Simulation summary

Eu(H2PO4)2 in P1 by r2SCAN+rVV10 => energy above hull (E_hull) 11 meV per atom, cohesive energy (E_coh) 4.88 eV per atom, density 3.66 g/cm^3
Ca3Al2N4 in P21/c by HSE06 => calculated direct gap Eg^dir 3.50 eV, calculated band gap with SOC 3.42 eV
YScSb in P4/nmm by r²SCAN => heat of formation -1.01 eV per atom
Ra2CuWO6 in I4/mmm by r²SCAN => shortest W–O distance 1.91 Å, shortest Cu–O distance 2.00 Å, shortest Ra–O distance 2.82 Å
Sc2PS in R-3m, #166 by r²SCAN => Drude plasma energy ħΩ_p 5.02 eV, rms band velocity at the Fermi level 6.95 ×10⁵ m/s, electrical resistivity times electron MFP 14.0 ×10⁻¹⁶ Ω m², plasma frequency along the direction where it is lowest 4.65 eV, ħω_p (max) 5.20 eV, figure of merit ρλ along the optimal transport axis 13.3 ×10⁻¹⁶ Ω m²
V2Co3Ni in Cmmm by r²SCAN => largest magnetic moment from the spin density integrated over an atomic sphere 1.23 Bohr magnetons
Mg7Bi in Fm-3m, #225 by r²SCAN => elastic stiffness C11 65.9 GPa, elastic stiffness C12 29.5 GPa, elastic stiffness C44 22.5 GPa
Ti2Au2In in P4/mbm, #127 by r²SCAN => heat of formation -0.38 eV per atom